Computed values

crystal	space group	case	theory	result
rock salt HfN	-	-	GGA-PBE	density of states N(E) averaged over approximately E_F ± 0.2 eV 0.315 states/eV per atom; average v_F 10.55 10⁵ m/s
NbTi2MoN4	P4/mmm	under 6 GPa	GGA-PBEsol	density of states N(E) averaged over approximately E_F ± 0.2 eV 0.519 states/eV per atom
NbWS4	P-6m2	-	vdW-DF-cx	density of states N(E) averaged over approximately E_F ± 0.2 eV 0.425 states/eV per atom
TaTiSi2	Cmmm	-3% equibiaxial strain in (001)	r²SCAN	density of states N(E) averaged over approximately E_F ± 0.2 eV 0.464 states/eV per atom
Nb2C	P-3m1	-1.5% uniaxial strain along [11-20]	GGA-PBEsol	density of states N(E) averaged over approximately E_F ± 0.2 eV 0.458 states/eV per atom
NbSSe	-	two-dimensional structure	GGA-PBEsol	density of states N(E) averaged over approximately E_F ± 0.2 eV 0.891 states/eV per atom
Hf2Nb3CN4	Immm	-	LAK	density of states N(E) averaged over approximately E_F ± 0.2 eV 0.379 states/eV per atom
TaPtAs2Cl2	Pm	-	LDA	density of states N(E) averaged over approximately E_F ± 0.2 eV 0.278 states/eV per atom
Ge2Nb3C3Sn2	R3m	-	optB88-vdW	density of states N(E) averaged over approximately E_F ± 0.2 eV 0.685 states/eV per atom
PtNi3GeSi3	Pm	uniaxial [100] strain of +3%	LDA	density of states N(E) averaged over approximately E_F ± 0.2 eV 0.285 states/eV per atom; axial stress under uniaxial loading (tensile positive) 5.389 GPa
SiGe7	Cm	-	GGA-PBEsol	density of states N(E) averaged over approximately E_F ± 0.2 eV 0.021 states/eV per atom
Ba2TiNbO6	P4/mmm	+2% biaxial strain in the (001) plane, other dimensions held	LDA	density of states N(E) averaged over approximately E_F ± 0.2 eV 0.226 states/eV per atom; strain energy 14.61 meV per atom; direction-averaged in-plane stress σ_ip (positive for tension) 8.524 GPa